DFT results

Crystal, Symmetry, Case, Functional, Remark, Result
the gas-phase dissociation SiMe2(OtBu) → SiMe2 + OtBu, -, -, B2GP-PLYP-D3(BJ)//ωB97X-D3(BJ), not checked against measurements, bond cleavage energy at 0 K 3.91 eV
InGaZnO4 (R3m) with Ta on 11.1% of the In sites (1.4×10²¹ cm⁻³), -, "crystal with Ga and Zn in separate layers, periodic array of neutral dopants, at the undoped r2SCAN lattice, no spin-orbit coupling", r2SCAN meta-GGA, not checked against measurements; its carriers are neither clearly free nor bound, "mean energy Ed − Ev of the Ta-derived d level within the conduction band 3.68 eV; conduction-band Ta d-level bottom (VBM set to zero) 3.37 eV; high-energy edge of the tantalum d level in the conduction band, measured from the top of the valence band 4.20 eV; Ta d-level occupancy (level in the CB) 0.0 %; Ta-projected weight of the Ta d resonance in the conduction band 59 %"
hydroxylated (-111) face of monoclinic-phase HfO2 bearing 2.3 terminal and 2.3 bridging OH groups per square nanometer, -, "Br atom (in Br2Hf; bonded to Hf, and to Hf of the surface; accepting an H bond from O) of the adsorbed product of the step O-H* + O-HfBr3* → (O)2HfBr2* + HBr (earlier: HfBr4 binds at O-H and loses Br as HBr), surface coverage 0.76 nm⁻²", r2SCAN+rVV10, the product may have lower forms, d_Br-Hf 2.72 Å; Br–Hf bond length to the surface 2.93 Å; H···A contact length of the accepted hydrogen bond (D = O) 2.55 Å; height z (z = 0 at the top heavy atom of the adsorbate-free surface) 1.1 Å
amorphous oxide with a metal composition of In:Ga:Zn = 1:2:1, -, "Zn atom (bonded to 3 O; to 4 O without the defect; 1.56 Å from the defect) at an O vacancy (charge 0; the missing O was bonded to 1 Ga and 3 Zn; nearest metals Zn at 1.5 Å, Zn at 1.6 Å, Zn at 1.6 Å, Ga at 2.7 Å and In at 3.5 Å)", LAK on r2SCAN geometries, such values missed their lab check; a learned potential made the glass, ⁶⁷Zn NMR quadrupolar coupling parameter C_Q 24.2 MHz
non-crystalline InGaZnO4, -, "In atom (neighbours O at 2.12, 2.17, 2.21, 2.32 and 2.35 Å; H at 1.87 Å; nearest metal Zn at 3.04 Å; 1.87 Å from the defect) at an O vacancy holding one H (charge 0; as H on metal; the missing O was bonded to 1 In, 1 Ga and 1 Zn; nearest metals In at 1.9 Å, Zn at 2.0 Å, Ga at 2.3 Å, In at 2.8 Å and In at 3.5 Å)", HSE06 on r2SCAN geometries, a learned potential made the glass; it may ionize in a larger cell; this form is never the stable one in HSE06, s-orbital spin population in the atom's PAW sphere 0.026 electrons; np↑ − np↓ within the atomic PAW sphere 0.022 electrons; d-projected spin population within the atomic PAW sphere 0.006 electrons
6-cation-layer free-standing (0001) slab of hexagonal wurtzite GaN (P63mc), -, "2×2 slab, F⁻ on the positive side and H⁺ on the negative side, each at a coverage of 3 per 35 Å²", one-shot HSE06 on r2SCAN+rVV10 orbitals and geometries, not checked against measurements; sensitive to the arrangement of H; the k-mesh can miss a band edge, "electron affinity E_vac − EC (bulk EC, surface with positive bound polarization charge) 5.03 eV; electron affinity of the P− face measured from the bulk EC 1.66 eV"
amorphous In-Ga-Zn oxide (In:Ga:Zn = 2:2:1), -, "O atom (bonded to 1 In and 2 Ga at 1.85 to 2.27 Å), defect-free, quenched sample 5", r2SCAN meta-GGA, such values missed their lab check; a learned potential made the glass, C_Q(¹⁷O) 5.35 MHz; EFG tensor asymmetry 0.20
β-Si3N4, P63/m, "Si on N's site next to interstitial H, charge -1, spin 1/2, on the N site with 3 Si at a mean 1.74 Å, about C1 symmetry, nucleus: Si with 1 H at 1.57 Å and 3 Si at 2.14 to 2.22 Å, part of the defect and with the most spin", DD-PBE0 on HSE06 geometries, this charge is never the stable one; the isotropic part lacks core polarization, ²⁹Si Fermi contact term -487 MHz; ²⁹Si anisotropic HFCC A_aniso (A∥ = A_iso + 2A_aniso) 13.4 MHz
amorphous oxide with a metal composition of In:Ga:Zn = 5:1:6, -, "H atom (neighbours Zn at 1.71 Å (which has 4 O); nearest O at 2.17 and 2.43 Å) with the most spin in its sphere at an O vacancy holding two H (charge +1; as two H on metals; the missing O was bonded to 2 In and 1 Ga; nearest metals Ga at 1.7 Å, In at 2.1 Å, Zn at 3.1 Å, In at 3.3 Å and Zn at 3.3 Å)", HSE06 on r2SCAN geometries, a learned potential made the glass; the structure isn't a minimum in HSE06; this form is never the stable one in HSE06, s-orbital spin population in the atom's PAW sphere 0.254 electrons
gaseous difluorocarbene (CF2), -, "F atom (bonded to C; one of 2 alike), gas phase, single molecule", r2SCAN ΔSCF on r2SCAN+rVV10 geometries, -, "fluorine 1s ionisation energy referred to the vacuum level and calibrated against one measured line 695.49 eV; F 1s core-level shift with respect to H-bound F in gaseous HF 1.18 eV; F 1s binding-energy shift excluding final-state relaxation, relative to F bound to H in gaseous HF 2.42 eV; final-state contribution to the F 1s core-level shift relative to F bonded to H in gas-phase HF -1.24 eV"
dissociation of gaseous Ge(SH)2⁻ into Ge(SH)⁻ and SH, -, -, ωB97M-V//ωB97X-D3(BJ), not checked against measurements, ΔE_diss(0 K) 3.22 eV
cubic BAs, -, "Cr dopant on a B site, under the most favourable growth conditions for the dopant, Δμ_Cr = -0.83 eV and Δμ_B = -0.24 eV relative to the elemental phases", r2SCAN with HSE06 band edges, not checked against measurements, formation energy in the +1 charge state with the Fermi level at the valence band maximum 2.91 eV; formation energy in the 0 charge state with the Fermi level at the valence band maximum 3.55 eV; formation energy in the -1 charge state with the Fermi level at the valence band maximum 5.47 eV; formation energy in the -2 charge state with the Fermi level at the valence band maximum 7.16 eV; defect formation energy with EF halfway between the VBM and CBM 3.55 eV
SiH4 on unpassivated TaC(100), -, "intact molecule, surface coverage 0.78 nm^-2", RPBE, -, "min. d(Si–C), adsorbate Si to surface C 1.85 Å"
N solute at the Σ9 (111)/(-1-15)[1-10] asymmetric tilt GB in fcc Cu, -, Γ = 1/1.00 atoms/nm², RPBE, the same calculation in r2SCAN missed its lab check, "solute binding energy at the most stable site relative to an interstitial site in bulk Cu, negative if bound -0.39 eV"
gas-phase dissociation ZrCl3(acac) → ZrCl2(acac) + Cl, -, acac: acetylacetonato, ωB97M-V//ωB97X-D3(BJ), not checked against measurements, bond cleavage energy at 0 K 4.32 eV
nitrogen vacancy near the interface of (0001)-oriented GaN with Al2O3, -, "3.5 Å into the GaN from interface 2, the N face, (000-1), of GaN against Al2O3, at a site bonded to 4 Ga, Fermi level at the VBM of GaN, against N2 molecules", HSE06 hybrid DFT, one site in one model; not converged with the cell's size; not checked against measurements, ΔHf (q = +3) -0.47 eV
isolated slab with 8 metal-atom layers built from bulk P21/c Hf0.5Zr0.5O2 in the (110) orientation, -, "alternating Hf and Zr planes, 4 H2O adsorbed per 38 Å² cell on each surface", r2SCAN+rVV10, not checked against measurements; some molecules are loosely bound and turn easily; sensitive to the arrangement of H, avg. bond length (cation layer no. 7 from the higher-vacuum-level surface) 2.134 Å; avg. bond length (cation layer no. 8 from the higher-vacuum-level surface) 2.130 Å
amorphous gallium zinc oxide with an atomic Ga:Zn ratio of 2:1, -, "Ga atom (bonded to 4 O; 3.11 Å from the defect) at an O vacancy holding one H (charge +1; as H on metal; the missing O was bonded to 2 Ga and 1 Zn; nearest metals Ga at 1.8 Å, Zn at 2.2 Å, Ga at 2.8 Å, Ga at 3.1 Å and Ga at 3.3 Å)", LAK on r2SCAN geometries, such values missed their lab check; a learned potential made the glass, ⁷¹Ga QCC (C_Q) -7.9 MHz
cubic TiN, Fm-3m, "surface step with line direction [010] on the (100) plane, Ti atom coordinated by 4 atoms within 2.53 Å, non-reconstructed (601) vicinal with single-height steps separating terraces of width 12.6 Å", DFT (PBEsol), -, atomic shift from the bulk-truncated position perpendicular to the vicinal plane (positive toward the vacuum) -0.10 Å; average change from bulk in the lengths of bonds to neighboring atoms -3.6 %; occupied d-band center relative to the Fermi level -3.26 eV
single Ti_Al defect in the first atomic layer of RuAl(110) (Al/Ru termination), -, -, rev-vdW-DF2, -, Δz of Ti from the topmost clean-surface atoms (positive outward) -0.04 Å; distance of Ti from the ideal lattice position 0.04 Å; distance between Ti and the closest Ru atom 2.54 Å; distance between Ti and the closest Al atom 2.97 Å; Bader charge of the titanium atom 1.18 e; maximum host-atom displacement Δr_max 0.05 Å
OH⁻-induced Si–Si bond breaking in water at Si(OH)-Si underneath the dimer of the H-passivated Si9 cage mimicking Si(100), -, "with 3 extra explicit water molecules and 1 M etchant, via an associative route", PBE0-D3(BJ)/SMD//B3LYP-D4, this method missed its lab check, "overall free-energy barrier ΔG‡ (25 °C, largest climb from the reactants or any earlier minimum) 59.8 kJ/mol; log10 of the Eyring rate constant per bond (s⁻¹) at 25 °C and 1 M etchant 2.3"
"wurtzite AlN with In on 25% of the cation sites, with the dopants filling whole columns along c", -, "stress-free, Al36In12N48 cell, uniform polarization reversal through the layered hexagonal structure", DFT-LDA, not checked against measurements, ferroelectric switching barrier 332.9 meV per formula unit; energy difference between the reversed and initial states at fixed dopant positions -0.2 meV per formula unit; spontaneous polarization Ps (half the switched charge along c) 129.2 μC cm⁻²
glassy Si2N2O, -, "one triplet O2 molecule, guest stationary in the most stable position of one cell, its centre 2.31 Å from the nearest atom of the empty glass, nearest guest–host pair O–O at 2.48 Å", r2SCAN+rVV10, a learned potential made the glass; the search can miss sites where the gas takes an electron or reacts, Bader charge q_mol of the molecule -0.09 e; integrated spin density on the molecule divided by the free-molecule value 0.96; molecular bond length 1.226 Å; largest atomic displacement u_max (glass atoms only) 0.19 Å; energy cost of deforming the glass 0.17 eV
amorphous SiO2 with 4.1 OH per nm², -, "reaction [C2H3O2]* + MoOCl4 → Cl* + [C2H3O2]MoOCl3 at a full inhibitor layer of acetic acid (bound by AcOH + OH* → C2H3O2* + H2O; 3.4 per nm²), less one molecule per cell,, 1.45 nm² cell, gas at 10 Pa", transition-state theory on rev-vdW-DF2//r2SCAN+rVV10, "not checked against measurements; from a constrained structure, not a true saddle; one patch of a glass that a learned potential made; the slab has a lower form; with estimated vibrations", "log10(net TOF / s⁻¹) at 250 °C, without competing reactions -10.8; log10(net TOF / s⁻¹) at 400 °C, without competing reactions -8.5; log10(net TOF / s⁻¹) at 550 °C, without competing reactions -7.0"
Al in place of one Si atom 2.5 Å below the Si-terminated tetragonal MoSi2(112) surface, -, -, r2SCAN+rVV10 on rescaled rev-vdW-DF2 geometries, the same calculation in rev-vdW-DF2 missed its lab check on pure metals, "substitution energy E_sub (Al on the Si site, elemental solid reference states) 0.13 eV; segregation energy E_seg with respect to the same type of site at a depth of 4.4 Å (negative if this site is favoured) 0.02 eV"
"loss of one H atom from adsorbed SiH4 to the Mo(110) surface, leaving SiH3* and H*, at a (CH3)3CN precoverage of 1.7 per nm²", -, periodic surface cell of 1.75 square nanometres, harmonic transition-state theory on r2SCAN+rVV10//rev-vdW-DF2, the same calculation in rev-vdW-DF2 missed its lab check on clean surfaces' barriers; no saddle was found on the path, "base-10 logarithm of the reaction probability per incident gas molecule at 300 °C, if not blocked by the layer 0.0"
individual Ir atom on a free-standing 1H-MoS2 monolayer in which O occupies one S site of the upper S plane, -, -, r2SCAN+rVV10, this method missed its lab check; a lower state that displaces an atom of the sheet isn't counted, "−ΔE_ads at the most stable site, relative to the free atom 3.21 eV; energy change on moving one Ir atom from the bulk to its most stable site 4.37 eV; lowest-energy-site energy with respect to an adatom on the pristine monolayer -0.01 eV"
cubic Y2O3, Ia-3, "F on O's site next to interstitial H, charge 0", r2SCAN meta-GGA, -, Bader effective charge of an individual Y atom at a distance of 3.8 Å from the defect center 2.20 e; Bader effective charge of an individual Y atom at a distance of 3.9 Å from the defect center 2.20 e; ⟨q_Bader⟩ over 2 Y atoms at 4.0 Å from the defect centre 2.20 e; Bader effective charge of an individual O atom at a distance of 4.3 Å from the defect center -1.45 e; Bader effective charge of an individual O atom at a distance of 4.4 Å from the defect center -1.45 e; ⟨q_Bader⟩ over 2 O atoms at 4.5 Å from the defect centre -1.46 e
Heusler Au2ScAl, -, -, PBEsol + Boltzmann transport, the same calculation in r2SCAN missed its lab check; the phonons aren't converged; the lattice has imaginary phonons at 295 K in one or more functionals; the mean free path is too short for Boltzmann transport to be reliable, "electron mean free path at 295 K, ρλ/ρph 2.59 nm; current-weighted electron mean free path at 295 K 2.98 nm"
amorphous oxide with a metal composition of In:Ga:Zn = 1:3:2, -, "O atom (bonded to 1 In and 2 Zn at 1.90 to 2.06 Å), quenched sample no. 7, free of defects", r2SCAN meta-GGA, such values missed their lab check; a learned potential made the glass, C_Q(¹⁷O) 4.78 MHz; EFG tensor asymmetry 0.66
epitaxial Co strained to the in-plane lattice of Ru(0001), -, -, RPBE, the same calculation in r2SCAN+rVV10 missed its lab check on wetting, "ΔEf (ML 1) per atom vs. unstrained bulk metal, negative for wetting 0.06 eV; ΔE per atom for adding monolayer 2 from unstrained bulk metal 0.09 eV; ΔE per atom for adding monolayer 3 from unstrained bulk metal 0.19 eV; change in surface free energy from the first ML at 0 K, with the metal chemical potential set to the bulk metal 0.15 J m⁻²; average energy per atom to desorb the whole first monolayer as free atoms 4.29 eV; subsurface burial energy of the first monolayer, per atom (negative if burial is favored) 0.30 eV"
MoF3 adsorbed on Mo/N-terminated β-Mo2N(001), -, -, r2SCAN+rVV10//rev-vdW-DF2, the same calculation in rev-vdW-DF2 missed its lab check, "Ead (negative = bound) -4.90 eV; formation energy relative to Mo(s), HF(g) and H2(g) -3.77 eV"